When InLa5 [Cmmm] is calculated with DFT (r2SCAN), the interband part of Im ε(ω) at a photon energy of 3 eV is 7.7 and the interband part of Im ε(ω) at a photon energy of 5 eV is 4.7.

We ran DFT (r2SCAN) on Al4AuLaSi2 [R-3m] and found that its interband part of Im ε(ω) at a photon energy of 3 eV is 16 and its interband part of Im ε(ω) at a photon energy of 5 eV is 8.9.

When MgAg3Zn [C2/c] is calculated with DFT (r2SCAN), the interband part of Im ε(ω) at a photon energy of 0.5 eV is 80, the interband part of Im ε(ω) at a photon energy of 0.75 eV is 37, the interband part of Im ε(ω) at a photon energy of 1 eV is 21, the interband part of Im ε(ω) at a photon energy of 1.25 eV is 11, the interband part of Im ε(ω) at a photon energy of 1.5 eV is 7.0 and the interband part of Im ε(ω) at a photon energy of 2 eV is 5.9.

We ran DFT (r2SCAN) on Pt2Mg9La [I4_1/amd] and found that its interband part of Im ε(ω) at a photon energy of 0.5 eV is 122, its interband part of Im ε(ω) at a photon energy of 0.75 eV is 71, its interband part of Im ε(ω) at a photon energy of 1 eV is 48, its interband part of Im ε(ω) at a photon energy of 1.25 eV is 34, its interband part of Im ε(ω) at a photon energy of 1.5 eV is 25 and its interband part of Im ε(ω) at a photon energy of 2 eV is 14.